Calculated properties

compound, system, functional, remark, bilayer binding energy [J m⁻²]
STeW, "atomically thin sheet, 2L, θ = 180°, S-over-hollow registry", PBE+D3(BJ), -, 0.530
Sb2Se2Te, "atomically thin sheet, bilayer, one layer rotated by 180°, Se directly above Se", LDA, -, 0.264
ordered AlSe0.5S0.5, "atomically thin sheet, 2L, parallel, top-layer Se over bottom-layer S", r2SCAN+D3(BJ), -, 0.157
MoSTe, "atomically thin sheet, double layer, interlayer rotation 180°, S at the Mo top site", MACE-MPA-0+D3(BJ) (machine-learned potential), -, 0.508
ClZr, "atomically thin sheet, parallel-stacked bilayer, Cl on top of Cl", LDA, -, 0.115
Bi2Te2Se, "sheet, two layers, parallel, Te over Te", PBE+D3(BJ), -, 0.234
InSe, "atomically thin sheet, 2L, θ = 180°, Se-over-hollow registry", r2SCAN+rVV10, -, 0.234
C2NbSb, "atomically thin sheet, double layer, interlayer rotation 180°, Sb at the Nb top site", PBE+D3(BJ), -, 0.970
Bi2S3, "atomically thin sheet, parallel-stacked bilayer, S on top of S", PBE+D3(BJ), -, 0.199
SSeSn, "atomically thin sheet, 2L, parallel, top-layer Se over bottom-layer Sn", rev-vdW-DF2, -, 0.240
GaS3Sc, "atomically thin sheet, 2L, θ = 0°, S aligned over a deeper S atom", PET-OMat-S+D3(BJ) (machine-learned potential), -, 0.434
BiSbSe2Te, "sheet, two layers, turned 180°, Se over Se", LDA, doubtful: it includes the strain energy of another functional's geometry, 0.112
Bi2Se3, "sheet, two layers, parallel, Se over a deeper Se", PBE+D4, -, 0.413
Ge2SbScSe5, "atomically thin sheet, 2L, θ = 180°, Se aligned over a deeper Se atom", rev-vdW-DF2, doubtful, 0.292
GeC, "sheet, two layers, parallel, C over C", GFN1-xTB (tight binding), -, 0.147
SiSSe, "sheet, two layers, turned 180°, Se over Si", PET-OMAD-S+D3(BJ) (machine-learned potential), -, 0.520